Relaxed structures from a DFT study of the ligand transfer F* + Sn(acac)2 → acac* + SnF(acac), which hands acac to the added Hf atom (originally bonded to 6 F) on HfF4(100) with one added HfF4 unit

They can include metastable forms and reference structures, such as a clean host or a free molecule. Learned potentials proposed many of the starting structures, and made any amorphous part.

A slab (C10F132H14Hf33O4Sn), relaxed in r2SCAN+rVV10 with the first 54 atoms held:
194
Lattice="12.5099 0 0 -3.1301 12.1119 0 0 0 32.5" pbc="T T F"
F 6.862 3.337 6
F -0.847 4.198 6.009
F -0.958 9.393 6
F 3.844 10.254 6.009
F 12.185 1.041 6.611
F 3.534 3.062 6.595
F 4.365 7.097 6.611
F 8.224 9.118 6.595
F 9.27 5.714 6.898
F 1.45 11.769 6.898
F 7.005 0.626 7.086
F -0.815 6.682 7.086
F 9.272 3.13 7.294
F 1.452 9.186 7.294
Hf 7.364 2.529 7.61
Hf 10.753 4.718 7.566
Hf -0.456 8.585 7.61
Hf 2.933 10.774 7.566
F 1.586 2.205 8.095
F 6.276 8.261 8.095
F 4.196 5.037 8.199
F 8.885 11.093 8.199
F 5.468 2.561 8.308
F 10.158 8.617 8.308
F 11.482 2.902 8.389
F 3.661 8.958 8.389
Hf -0.117 1.059 8.47
Hf 3.429 3.119 8.461
Hf 4.573 7.115 8.47
Hf 8.118 9.175 8.461
F 7.421 4.031 8.985
F -0.319 5.206 9.028
F -0.399 10.087 8.985
F 4.371 11.262 9.028
F 1.973 4.347 9.243
F 6.662 10.404 9.243
F 10.512 0.708 9.254
F 3.602 1.217 9.28
F 8.157 1.512 9.276
F 6.129 6.044 9.302
F 2.691 6.764 9.254
F 8.292 7.274 9.28
F 0.337 7.568 9.277
F -1.691 12.1 9.302
F 9.638 5.04 9.384
F 1.818 11.096 9.384
F 0.243 1.979 10.409
F 4.248 3.604 10.396
Hf 7.881 5.522 10.368
Hf 1.084 5.927 10.354
F 4.932 8.034 10.41
F 8.938 9.661 10.396
Hf 0.06 11.578 10.368
Hf 5.774 11.983 10.354
F 7.179 0.336 11.429
F 6.29 4.592 11.423
F 2.774 5.391 11.429
F -0.667 6.365 11.409
F 0.832 9.944 11.426
F 5.28 10.255 11.446
F -1.531 10.655 11.401
F 7.443 11.443 11.426
F 4.672 0.408 11.482
F 2.288 0.932 11.506
F 9.452 1.524 11.51
F 8.684 3.906 11.452
F 0.617 4.2 11.475
F 9.345 6.418 11.542
F 6.975 6.973 11.518
F 1.632 7.554 11.528
F -0.022 0.388 12.293
Hf 0.914 2.266 12.336
Hf 4.383 4.42 12.318
F 4.698 6.433 12.341
Hf 5.609 8.327 12.326
F 7.472 9.132 12.347
Hf 9.074 10.481 12.298
F 2.795 3.076 12.39
F 5.193 2.573 12.743
F 3.617 8.592 12.717
F 9.854 8.622 12.73
F 11.436 2.584 12.771
F 2.561 10.798 12.929
Hf 5.962 0.698 13.118
Hf 9.422 2.868 13.121
F -0.262 8.143 13.079
Hf 1.628 8.937 13.095
F 7.564 2.048 13.162
F 10.338 4.761 13.161
Hf 10.664 6.785 13.151
F -0.135 5.771 13.846
F 4.041 0.503 13.939
F 8.032 4.248 13.908
F 5.647 4.768 13.95
F 5.591 9.676 13.921
F -2.108 10.815 13.871
F 9.738 0.927 13.976
F 1.569 1.163 13.972
F 0.965 3.57 14.005
F 3.145 4.915 14.023
F 8.724 6.619 14.04
F 6.297 7.277 14.033
F 0.339 10.261 13.968
F 7.893 10.925 13.976
F 4.43 11.813 14.015
F 1.895 7.131 14.114
F 2.54 9.43 14.983
F 6.069 1.407 15.087
F 9.996 3.141 15.074
Hf 1.395 5.286 15.087
Hf 7.156 5.685 15.069
F -1.673 7.474 15.073
Hf 6.152 11.307 15.082
Hf -0.669 11.71 15.056
F 7.008 9.667 16.032
F -1.044 9.895 15.999
F 2.823 1.317 16.126
F 6.708 3.848 16.136
F -0.281 4.346 16.055
F 8.395 0.796 16.171
F 8.812 5.136 16.189
F 5.412 6.025 16.18
F 0.425 6.67 16.211
F 4.571 10.462 16.219
F 1.09 11.331 16.171
F -2.36 12.025 16.207
F 2.175 3.852 16.42
F 2.812 6.259 16.367
F 7.572 7.226 16.422
F 7.541 12.056 16.401
F 1.094 8.833 16.886
Hf 2.61 10.201 16.916
Hf 6.941 1.982 16.973
Hf 10.422 4.098 16.983
F 11.282 2.21 17.09
Hf -0.865 8.067 17.143
F 4.91 2.334 17.168
F 10.741 6.106 17.257
F 6.289 0.029 17.37
F 8.732 2.938 17.401
F 9.652 8.46 17.362
F 3.62 8.473 17.518
Hf 3.011 2.557 17.837
Hf 4.189 6.512 17.813
Hf 12.099 0.461 17.857
F 1.035 2.01 17.94
Hf 7.578 8.737 17.866
F 4.075 4.509 17.981
F 8.524 10.553 18.125
F 5.96 7.244 18.353
F 3.38 0.667 18.519
F -0.7 9.782 18.452
F 6.096 9.788 18.491
F 1.828 10.411 18.711
F -0.206 7.355 18.765
F 6.818 2.123 18.857
F 10.661 4.042 18.853
F -2.036 11.871 18.969
F 11.029 0.806 19.384
F 3.42 6.586 19.527
F 8.164 8.049 19.539
F 2.752 3.075 19.633
Hf -0.115 11.139 19.919
F 4.753 0.099 20.545
H 8.344 2.611 20.615
H 4.758 8.53 20.713
H 6.367 9.257 20.946
O -1.694 10.134 20.904
H 6.315 11.605 20.868
H 9.829 1.779 21.097
O 2.331 0.509 21.171
F 0.802 10.009 21.216
H 0.931 2.764 21.319
C 5.338 11.655 21.328
C 8.817 2.026 21.407
C 5.376 9.144 21.372
H 8.784 8.696 21.515
C 4.692 10.45 21.604
C 7.981 0.816 21.659
C -2.61 10.498 21.705
C 1.219 0.727 21.794
O 3.509 10.335 22.099
C -2.817 11.835 22.085
O 6.847 1.044 22.213
C 0.991 2.137 22.213
H 8.825 2.649 22.302
H 5.436 8.609 22.323
C 9.057 9.413 22.286
Sn 2.106 11.813 22.565
H 8.826 12.074 22.685
H 0.084 2.25 22.801
H 1.855 2.497 22.776
H 8.172 9.807 22.781
H 9.664 8.88 23.024

A slab (C5F131H7Hf33O2), relaxed in r2SCAN+rVV10 with the first 54 atoms held:
178
Lattice="12.5099 0 0 -3.1301 12.1119 0 0 0 32.5" pbc="T T F"
F 6.862 3.337 6
F -0.847 4.198 6.009
F -0.958 9.393 6
F 3.844 10.254 6.009
F 12.185 1.041 6.611
F 3.534 3.062 6.595
F 4.365 7.097 6.611
F 8.224 9.118 6.595
F 9.27 5.714 6.898
F 1.45 11.769 6.898
F 7.005 0.626 7.086
F -0.815 6.682 7.086
F 9.272 3.13 7.294
F 1.452 9.186 7.294
Hf 7.364 2.529 7.61
Hf 10.753 4.718 7.566
Hf -0.456 8.585 7.61
Hf 2.933 10.774 7.566
F 1.586 2.205 8.095
F 6.276 8.261 8.095
F 4.196 5.037 8.199
F 8.885 11.093 8.199
F 5.468 2.561 8.308
F 10.158 8.617 8.308
F 11.482 2.902 8.389
F 3.661 8.958 8.389
Hf -0.117 1.059 8.47
Hf 3.429 3.119 8.461
Hf 4.573 7.115 8.47
Hf 8.118 9.175 8.461
F 7.421 4.031 8.985
F -0.319 5.206 9.028
F -0.399 10.087 8.985
F 4.371 11.262 9.028
F 1.973 4.347 9.243
F 6.662 10.404 9.243
F 10.512 0.708 9.254
F 3.602 1.217 9.28
F 8.157 1.512 9.276
F 6.129 6.044 9.302
F 2.691 6.764 9.254
F 8.292 7.274 9.28
F 0.337 7.568 9.277
F -1.691 12.1 9.302
F 9.638 5.04 9.384
F 1.818 11.096 9.384
F 0.243 1.979 10.409
F 4.248 3.604 10.396
Hf 7.881 5.522 10.368
Hf 1.084 5.927 10.354
F 4.932 8.034 10.41
F 8.938 9.661 10.396
Hf 0.06 11.578 10.368
Hf 5.774 11.983 10.354
F 7.176 0.334 11.429
F 8.679 3.905 11.45
F 6.288 4.595 11.423
F 2.776 5.394 11.43
F -0.669 6.355 11.407
F 0.828 9.952 11.439
F 5.285 10.258 11.448
F -1.535 10.656 11.395
F 7.45 11.45 11.425
F 4.672 0.409 11.483
F 2.288 0.931 11.507
F 9.448 1.524 11.509
F 0.62 4.199 11.475
F 9.341 6.418 11.548
F 6.975 6.976 11.514
F 1.635 7.558 11.52
F -0.015 0.389 12.315
Hf 0.916 2.267 12.337
Hf 4.385 4.422 12.318
F 4.696 6.438 12.349
Hf 5.61 8.328 12.326
F 7.471 9.137 12.345
Hf 9.075 10.48 12.298
F 2.795 3.079 12.386
F 5.189 2.572 12.746
F 3.616 8.603 12.707
F 9.85 8.619 12.724
F 11.435 2.585 12.762
F 2.543 10.799 12.949
F -0.261 8.137 13.05
Hf 5.96 0.697 13.118
Hf 9.421 2.868 13.118
Hf 1.627 8.931 13.097
F 7.563 2.048 13.167
F 10.339 4.76 13.151
Hf 10.666 6.785 13.151
F 4.025 0.492 13.939
F 8.036 4.252 13.912
F 5.651 4.771 13.948
F -0.144 5.771 13.859
F 5.596 9.668 13.928
F -2.09 10.803 13.862
F 9.745 0.926 13.973
F 1.596 1.184 13.983
F 0.959 3.573 14.002
F 3.15 4.905 14.025
F 6.318 7.277 14.025
F 0.337 10.218 14.02
F 7.901 10.923 13.985
F 4.435 11.805 13.998
F 8.749 6.617 14.068
F 1.901 7.119 14.099
F 2.563 9.408 14.985
F 6.056 1.398 15.08
F 10.013 3.144 15.065
Hf 1.402 5.277 15.089
Hf 7.153 5.689 15.079
F -1.65 7.535 15.062
Hf 6.152 11.306 15.079
Hf -0.679 11.709 15.064
F 8.373 0.805 16.138
F 6.693 3.851 16.133
F -0.259 4.345 16.075
F 7.011 9.678 16.051
F -1.062 9.96 16.084
F 1.119 11.334 16.146
F -2.44 12.072 16.111
F 2.806 1.233 16.25
F 8.792 5.118 16.204
F 5.404 6.046 16.17
F 0.433 6.68 16.177
F 4.573 10.464 16.213
F 2.198 3.824 16.414
F 2.812 6.242 16.374
F 7.568 7.228 16.438
F 7.492 12.07 16.438
F 1.088 8.844 16.88
Hf 2.616 10.2 16.897
Hf 6.933 1.989 16.967
Hf 10.423 4.09 16.976
F 11.306 2.212 17.083
F 4.893 2.338 17.133
Hf -0.869 8.039 17.132
F 10.722 6.106 17.195
F 6.3 0.028 17.369
F 8.74 2.919 17.389
F 9.652 8.463 17.376
F 3.613 8.48 17.521
Hf 12.103 0.457 17.835
Hf 4.187 6.519 17.827
Hf 3.022 2.586 17.878
Hf 7.565 8.732 17.898
F 1.063 1.99 17.986
F 4.107 4.512 17.981
F 8.481 10.568 18.154
F 5.967 7.204 18.382
F -0.684 9.636 18.523
F 6.055 9.739 18.508
F 3.546 0.758 18.716
F -0.166 7.239 18.7
F 1.767 10.486 18.676
F 6.789 2.148 18.842
F 10.676 4.066 18.838
F -1.935 11.771 18.761
F 11.228 0.87 19.456
F 3.334 6.585 19.495
F 2.714 3.187 19.636
F 8.19 8.073 19.564
Hf -0.129 11.128 19.842
O 2.237 0.547 20.985
O -1.429 10.063 20.992
F 1.219 10.864 21.139
H 0.372 2.533 21.217
H 8.98 8.613 21.609
C 1.19 0.663 21.719
C -2.371 10.364 21.817
C 0.813 2.051 22.096
C -2.691 11.678 22.145
H 1.705 2.62 22.351
C 9.416 9.21 22.411
H 8.977 11.855 22.797
H 0.088 2.076 22.905
H 10.137 8.571 22.925
H 8.642 9.526 23.106
